Simulation summary

When AlGe$_{2}$LaO$_{9}$Sr$_{2}$ [Cmcm, no. 63] is calculated with DFT (r2SCAN), the volume is 15.5 A^3/atom.

We ran DFT (r2SCAN) on AlB2 [P6/mmm] and found that its electrical resistivity due to phonon scattering at 300 K in the direction of highest conductivity, calculated with r²SCAN is 3.53 μΩ cm, its resistivity ratio of the least conductive to the most conductive direction at the r2SCAN level is 1.19, its ρ$_{ph}$(77 K) from Ziman's formula with r2SCAN is 0.11 μΩ cm, its temperature coefficient of the phonon-limited resistivity at 300 K in r2SCAN is 0.551 % per K, its Drude relaxation time at 300 K (r2SCAN) is 14.6 fs and its plasma energy ħω_p (r2SCAN) is 9.19 eV.

We ran HSE06 with spin-orbit coupling where it matters, at 300 K on BeTe [P63mc] and found that its n-type DOS effective mass m$_{d}$* at the HSE06 level is 2.42 mₑ.

We ran DFT (r2SCAN) on BeGaNS [Pca21] and found that its shear modulus of elasticity is 90 GPa and its Young's modulus E is 221 GPa.

When KNbS$_{2}$ (potassium niobium sulfide) [P-6m2, no. 187] is calculated with r²SCAN+rVV10, the theoretical density is 4.11 g/cm³, the decomposition energy ΔE$_{d}$ (compound minus competing phases) is -24 meV atom⁻¹ and the cohesive energy (E$_{coh}$) is 4.89 eV atom⁻¹.

When the (112) facet of ScPd$_{5}$As (scandium palladium arsenide) [P4/mmm, no. 123] is calculated with DFT (r2SCAN), the work function φ is 4.66 eV.

When the (011) surface of CsCuHfTe3 [Cmcm] is calculated with r²SCAN+rVV10, the work function φ is 4.23 eV.

We ran HSEsol, of the electrons alone, at long wavelengths on La$_{2}$O$_{12}$SbTa$_{2}$Y [C2/c, no. 15] and found that its real part of the refractive index is 2.017 and its refractive index anisotropy (Δn) is 0.098.

When LiCaSn [P63/mmc] is calculated with DFT (PBEsol), the volume is 24.1 A^3/atom.

We ran Boltzmann equation in r²SCAN on O$_{11}$Pb$_{3}$Si$_{3}$Sr$_{2}$ [P-6, no. 174] (temperature: 300) and found that its mean phonon Γ/ω (r2SCAN, 300 K) is 10.0 %.

When NbZn$_{2}$Ga intermetallic [P4/mmm, no. 123] is calculated with DFT (PBEsol), the electron-phonon resistivity at 300 K is 6.9 μΩ cm.

When BaGa$_{2}$N$_{2}$Na$_{2}$O$_{2}$ [P4$_{2}$/m, no. 84] is calculated with DFT (r2SCAN), the volume is 14.1 A^3/atom.

We ran hybrid DFT (HSE06) on MnS$_{2}$Sc$_{2}$Se$_{2}$ [Cm, no. 8] and found that its maximum local moment m$_{max}$ is 4.41 Bohr magnetons, its saturation magnetic polarisation J$_{s}$ is 0.00 T and its min(E$_{non}$-FM) − E$_{FM}$ is -9 meV per magnetic atom.

We ran r²SCAN+rVV10 on Hg$_{2}$Ta$_{3}$Se$_{6}$ (mercury tantalum selenide) [P3m1, no. 156] and found that its volume is 23.6 A^3/atom.

We ran DFT (r2SCAN) on B$_{12}$Cs$_{7}$H$_{12}$ [R-3m, no. 166] (remark: the magnetic order is undecided) and found that its net magnetization is 0.02 Bohr magnetons per atom.

We ran Boltzmann equation in r²SCAN, with Zn's mass set to 9 on B$_{2}$O$_{4}$Zn [I-4, no. 82] (temperature: 300, mass of: Zn, mass: 9.0) and found that its r2SCAN Boltzmann-transport lattice thermal conductivity κ$_{lat}$ at 300 K, averaged over x, y and z, with the mass of one element artificially changed is 60.38 W m⁻¹ K⁻¹, its phonon thermal conductivity κ$_{ph}$ in the highest-κ direction at 300 K, from the Boltzmann equation with r2SCAN and a modified mass for one element is 60.47 W m⁻¹ K⁻¹, its r2SCAN BTE phonon thermal conductivity κ$_{ph}$ in the direction of poorest heat conduction at 300 K, with one element assigned a different mass is 60.20 W m⁻¹ K⁻¹, its ratio of κ$_{ph}$ along the most conductive direction to that along the least conductive at 300 K with one element assigned a different mass (Boltzmann transport, r²SCAN meta-GGA) is 1.00, its isotopically pure average lattice thermal conductivity at 300 K (r2SCAN, BTE, one element's mass changed) is 61.46 W m⁻¹ K⁻¹ and its mean fractional linewidth ⟨Γ/ω⟩ at T = 300 K from the phonon BTE (r2SCAN, one element assigned a different mass) is 0.55 %.